Computed values

r2SCAN meta-GGA run on Li2ZnBr4 in P-42m finished: calculated density = 3.470 g/cm3, avg. NN distance r_NN = 2.456 Å, cell parameter a = 5.876 Å, c = 5.528 Å, mean bond length between the Zn site and its 4 nearest neighbours = 2.426 Å
DFT (PBEsol) run on ordered Ga0.25Al0.75As0.25Sb0.75 in Amm2, 2 GPa finished: lowest zone-center optical phonon frequency (negative if imaginary) = 39.71 cm-1
r2SCAN meta-GGA run on Zr3Ir2RhAl3 in P-62m finished: cell parameter a = 7.143 Å, c = 3.513 Å, calculated density = 9.005 g/cm3, avg. NN distance r_NN = 2.655 Å
HSE12s run on Sr2RuTlO6 in Fm-3m (remark: not the ground state) finished: average electron effective mass = 0.25 m0
LDA+U run on SrSnV2O8 in P-3m1 finished: theoretical minimum direct band gap = 3.446 eV
PET-MAD-S 1.6 (machine-learned potential) run on ordered TiSiTe0.5Se0.5 in P4mm (remark: doubtful: it relaxed to a cell whose proportions differ from the given one's by over 8%) finished: formation energy from the elements = -0.82 eV atom⁻¹
HSE06+BSE run on BiAlO3 in R-3 finished: binding energy E_bind of the lowest momentum-direct exciton = 0.649 eV, spectral position of the lowest-energy bright exciton = 3.812 eV, RI at 589 nm (incl. excitons) = 2.215
SevenNet-0 (machine-learned potential) run on Ca2MgNAs in P4/mmm, with the lattice vectors of Ca2MgNSb finished: lowest zone-center optical phonon frequency (negative if imaginary) = -41.49 cm-1
LDA (VWN) run on Pt in P63/mmc finished: near-Fermi-level density of states (DOS, window half-width ≈ 0.2 eV) = 1.749 states/eV per atom, Fermi velocity averaged over the Fermi surface = 3.381 10⁵ m/s
CHGNet 0.3.0 (machine-learned potential) run on Mg2Si in Fm-3m, +4.5% shear strain between [001] and [110] finished: strain energy = 0.914 meV/atom, σ_shear = 0.354 GPa
r2SCAN meta-GGA run on Ga3AsN2 in P3m1 finished: mean atomic volume = 14.7 A^3/atom
PET-OMAD-S (machine-learned potential) run on CSi3 in Pmmn (remark: without LO-TO splitting) finished: highest Γ-point phonon frequency = 788 cm-1
DFT (PBEsol) run on In4NPAs2 in R3m, +1% strain applied along the [1-100] axis finished: lowest zone-center optical phonon frequency (negative if imaginary) = 32.83 cm-1
HSE06 hybrid DFT run on Pd2AgSn2 in P3m1 finished: near-Fermi-level density of states (DOS, window half-width ≈ 0.2 eV) = 0.259 states/eV per atom
HSE06 hybrid DFT run on Mo2Ge in P-3m1 finished: formation energy from the elements = 0.15 eV atom⁻¹
GW (G0W0@HSE06) run on rhombohedral barium metatitanate, +1.5% strain along [11-20], no Poisson relaxation finished: theoretical minimum direct band gap = 4.727 eV; vs expt.: unstrained BaTiO3 (tetragonal, P4mm): smallest direct gap 3.13 eV (single crystal, 298 K, from k^2 extrapolation, optical absorption edge)